{"compound": "LaPtSnSi", "space_group": "P21/m", "method": "r²SCAN", "DOS(EF) (with SOC) [per eV per atom]": 0.34}
{"compound": "Ti3Au2", "space_group": "I4/mmm", "method": "r²SCAN", "DOS(EF) (with SOC) [per eV per atom]": 0.47}
{"compound": "rubidium indium bismuth hydride (Rb₂InBiH)", "space_group": "P2₁/m, No. 11", "method": "r2SCAN+rVV10", "DOS(EF) (with SOC) [per eV per atom]": 0.11}
{"compound": "intermetallic Zr₂AgAu₂", "space_group": "P4/mbm, No. 127", "method": "r²SCAN", "DOS(EF) (with SOC) [per eV per atom]": 0.62}